First-principles data

* orthorhombic TiCu₃Al₈ [C222], at 6 GPa: PBEsol volume 14.7 Å³ per atom
* rhombohedral PdCu₂Sn₄ [R3̄m]: PBEsol volume 20.0 Å³ per atom
* orthorhombic MgZn₃O₄ [Pmc2₁]: PET-MAD-S 1.6 (machine-learned potential) volume 11.8 Å³ per atom
* trigonal Ti₃MoAl₂ [P3̄m1], +1.5% uniaxial strain along [0001]: r2SCAN volume 16.1 Å³ per atom
* trigonal La₂Y₃LuO₉ [P3m1]: HSE06 volume 14.3 Å³ per atom
* monoclinic C₂CdN₂Se₂ [P2₁/c]: HSE06+D3(BJ) volume 19.7 Å³ per atom
* tetragonal Y₂Pd₅Si₂ [P4/mmm]: HSE06 volume 17.0 Å³ per atom
* monoclinic Ga₃Al₃Sb₂PAs₃ [Cm], -1.5% uniaxial strain along [100]: r2SCAN volume 24.1 Å³ per atom
* orthorhombic SrGe₂Te₃ [Immm]: PET-OMat-S (machine-learned potential) volume 31.3 Å³ per atom
* orthorhombic Ag₂SbScSe₄ [Ama2]: MACE-MPA-0 (machine-learned potential) (remark: doubtful: it relaxed to a cell whose proportions differ from the given one's by over 8%) volume 29.3 Å³ per atom
* MgSnSb2O8 [C2/m]: r2SCAN volume 13.5 Å³ per atom
* tetragonal TiAgGe₂ [P4/nmm]: r2SCAN volume 16.6 Å³ per atom
* hexagonal KTiCl₃ [P6₃/mmc]: PBEsol volume 23.4 Å³ per atom
* orthorhombic Sr₂PtO₄ [Cmmm]: r2SCAN volume 16.9 Å³ per atom
* Cs3CrO8 [I-42m]: PET-OMat-S (machine-learned potential) volume 19.3 Å³ per atom
* rhombohedral MgHg₃S₂Se₂ [R3̄m]: r2SCAN volume 21.6 Å³ per atom
* monoclinic Pb₂ZnHgTe₄ [P2/m], at 4.5 GPa: r2SCAN volume 27.9 Å³ per atom
* orthorhombic scandium digermanide [Cmcm], -1.6% biaxial strain in the (001) plane: HSE06 volume 17.8 Å³ per atom
* tetragonal MgHfZnCd [I4/mmm]: PBEsol volume 18.7 Å³ per atom
* rhombohedral NaCdI₃ [R3̄], -2% biaxial strain in the (0001) plane: r2SCAN volume 35.9 Å³ per atom
* SrMg3PbN4 [Cm]: LAK volume 15.0 Å³ per atom
* monoclinic La₃Cd₂Sn₄ [C2/m]: r2SCAN+rVV10 volume 28.7 Å³ per atom
* monoclinic WPtS₃Se [Pm]: rev-vdW-DF2 volume 19.6 Å³ per atom
* rhombohedral Na₅H₄F [R3̄m], -1% biaxial strain in the (0001) plane: vdW-DF volume 14.0 Å³ per atom
* SrMnZnSb [P4/nmm]: HISS (remark: not the ground state; doubtful: it relaxed to a cell whose proportions differ from the given one's by over 8%) volume 28.2 Å³ per atom
* anticotunnite magnesium germanide, +1.6% biaxial strain in the (001) plane: r2SCAN volume 20.3 Å³ per atom
* Fe6InSb [P4/mmm], +2.4% biaxial strain in the (001) plane: PBEsol volume 13.3 Å³ per atom
* Cd3BiCl3 [Pm]: vdW-DF3-opt2 (remark: doubtful: the cells may differ in a second way, such as a distortion that only some of them made, so their differences needn't come from the stated change) volume 31.3 Å³ per atom
* trigonal Zn₃STe₂ [P3m1], -0.5% uniaxial strain along [1-100]: Stillinger-Weber (force field) volume 25.5 Å³ per atom
* cubic YTiF₆ [Fm3̄m]: SevenNet-l3i5 (machine-learned potential) volume 18.3 Å³ per atom
* InMnGaCl6 [P312], spins alternating (10-11) planes: PBEsol volume 26.5 Å³ per atom
* orthorhombic Al₄N₂AsSb [Pmm2], +1% biaxial strain in the (100) plane: PBEsol (remark: doubtful: the k-mesh, or the interpolation on it, may be too coarse) volume 16.5 Å³ per atom